First-principles data

Q: What does GGA-PBEsol give for Ge1 N8 Si5 in R-3m?
A: The E_form is -0.97 eV per atom.

Task: estimate the GGA-PBEsol result for Hf1 O4 W1 in Pc (remark: doubtful: it includes the strain energy of another functional's geometry).
Answer: E_form -2.60 eV per atom

Experimentally, CdGa2O4 (Fd-3m) has a formation enthalpy of -1355 kJ/mol (298 K).
Q: What does MACE-MPA-0+D3(BJ) (machine-learned potential) give for cadmium gallate spinel?
A: The E_form is -1.86 eV per atom.

Task: estimate the GGA-PBEsol result for Cd1 Nb3 in Pm-3n.
Answer: E_form 0.17 eV per atom

As measured, AgP2 (P21/c) has a formation enthalpy of -43.3 kJ/mol (298.15 K).
Q: What does SevenNet-l3i5 (machine-learned potential) give for silver diphosphide (AgP2) in P21/c?
A: The E_form is -0.04 eV per atom.

Task: estimate the r2SCAN+D3(BJ) result for a freestanding sheet of Hf3 Se8 Zr1 in C2/m (1 layer thick).
Answer: E_form -1.48 eV per atom

Task: estimate the r²SCAN result for C2 Zr3 in R-3c.
Answer: E_form -0.77 eV per atom

Q: What does rev-vdW-DF2 give for a freestanding sheet of Cd1 O2 Pb1 in P4mm (1 layer thick)?
A: The E_form is -0.94 eV per atom.

Q: What does GGA-PBEsol give for C1 Si3 in R3m?
A: The E_form is 0.26 eV per atom.

Q: What does GGA-PBE give for Hf1 Mo1 Si1 in Pnma?
A: The E_form is -0.70 eV per atom.

Q: What does SevenNet-0 (machine-learned potential) give for Li2 Na1 O2 Rb1 in Pmn21?
A: The E_form is -1.40 eV per atom.

Q: What does r²SCAN give for a freestanding sheet of In6 S1 Se2 Te3?
A: The E_form is -0.56 eV per atom.

Task: estimate the SCAN result for SrCa3Si8 in C222 (remark: doubtful: it includes the strain energy of another functional's geometry).
Answer: E_form -0.36 eV per atom

Q: What does PET-OMAD-S (machine-learned potential) give for La2YSe3 in Immm?
A: The E_form is -1.86 eV per atom.

Task: estimate the PBE+D3(BJ) result for Nb1 S5 Te3 W3 in Cm.
Answer: E_form -0.68 eV per atom

Q: What does r2SCAN+D3(BJ) give for Al3 Se5 Te1 Tl3 in Cm?
A: The E_form is -0.55 eV per atom.